Calculated properties

| Formula | System | Theory | Remark | Total net spin on hafnium atoms [electrons] | Total net spin on magnesium atoms [electrons] | Total net spin on oxygen atoms [electrons] | Total net spin on silicon atoms [electrons] |
|---|---|---|---|---|---|---|---|
| ferroelectric orthorhombic HfO2 | nearest-neighbor Mg(Hf)–Si(Hf) pair, -1 charge state, S = 1/2, symmetry close to C1 | PBEsol on HSE06 geometries | this charge is never the stable one; the electron may be partly the host's own | -0.01 | 0.00 | 1.01 | -0.01 |